PET-OMat-S (machine-learned potential) predicts that Ru substituting for Rh in ScRh2NiB (space group P4/mmm) (1 in 12) has a ΔE_sub of 0.65 eV.

r2SCAN predicts that the (10-10) surface of YZrP2 (space group R-3m) (6.6 Å film) has an average nearest-neighbor distance of 2.554 angstrom, a film thickness (nucleus to nucleus) of 5.800 angstrom and a minimum interatomic distance of 2.447 angstrom.

rev-vdW-DF2 gives HfZrS2Se2 (space group C2/m) a calculated E_gap of 0.61 eV.

HSE06 predicts that a (001)-oriented slab of nickel platinum fluoride (Ni2PtF8) (thickness: approx. 8 Å, indexing: ordered cell, substitution: Cl for outermost F) has a highest spin magnetic moment among all atomic sites of 1.774 Bohr magnetons.

HSE12s predicts that the (11-20) surface of CsYSnCl6 (space group P312) (10.8 Å film) has a calculated lowest direct band-gap energy E_dir of 4.667 eV.

LDA predicts that RhNiCu2Al4 (space group Amm2) has a density of states within about 0.4 eV of the Fermi energy of 0.314 states/eV per atom.

WC gives a gold dopant on a cobalt site (AuCo) in Co-Pd-Al compound CoPd2Al3 (space group P4/mmm) (site fraction 1/4) (remark: doubtful: it includes the strain energy of another functional's geometry) a ΔE_sub of 0.77 eV.

PBEsol predicts that the Au-Cu-Sn-Bi compound AuCu5Sn4Bi2 (space group P3m1) has a density of states within about 0.4 eV of the Fermi energy of 0.394 states/eV per atom.

r2SCAN predicts that the In-Sn-Bi compound In9SnBi2 (space group P4/mmm) has a lattice constant a of 4.749 angstrom and a lattice constant c of 14.81 angstrom.

vdW-DF-cx predicts that an indium dopant on a molybdenum site (InMo) (3-fold site) in HfMoCN (space group P31m) (site fraction 1/9) (remark: doubtful: it includes the strain energy of another functional's geometry) has a ΔE_sub of 1.90 eV.

HISS+SOC gives KInTe2 (space group I4/mcm) a calculated lowest direct band-gap energy E_dir of 2.314 eV.

MACE-MPA-0 (machine-learned potential) gives a neutral cobalt vacancy defect (VCo) in CsCl-type zirconium cobalt (supercell size: 32 atoms, chemical potential limit: Zr-rich) (remark: not the ground state) an energy of formation of 0.57 eV.

r2SCAN gives the (11-20) face of Fe-Pt-Ni compound Fe2PtNi (space group R-3m) (film 7.8 angstroms in thickness) a surface energy σ of 1.99 J/m^2.

HSE06 gives Ti12Al4C7P (space group P-6m2) (large pair separation) a density of states within about 0.4 eV of the Fermi energy of 0.238 states/eV per atom.

PBEsol predicts that Ca2Pd2Bi (space group P4/mbm) has an elastic constant C33 of 74.03 GPa, an elastic constant C44 of 34.37 GPa, a polycrystalline Poisson's ratio ν (Hill average) of 0.329, a speed of sound (longitudinal, polycrystalline) of 3.613 km s⁻¹, a polycrystalline transverse sound velocity of 1.825 km s⁻¹ and a Θ_D (elastic) of 216.3 K.

HSE06 predicts that the (110) surface of BaAu2 (space group I41/amd) (7.8 Å film) has a calculated E_gap of 0.00 eV.